First-principles data

GGA-PBEsol predicts that the (1 0 0) surface of Fe$_2$CoPdNi$_2$ (C2/m, No. 12) (t$_{film}$ = 11.3 Å) has a density of states within about 0.2 eV of the Fermi energy of 1.027 states/eV per atom, a spin polarization near E$_F$ of -64.36 % and a maximum atom-resolved spin moment of 2.975 μ_B.
AM05 gives the (0001) surface of Y$_2$Pt$_6$Si (R$\bar{3}$m, No. 166) (t$_{film}$ = 11.5 Å) a density of states within about 0.2 eV of the Fermi energy of 0.394 states/eV per atom.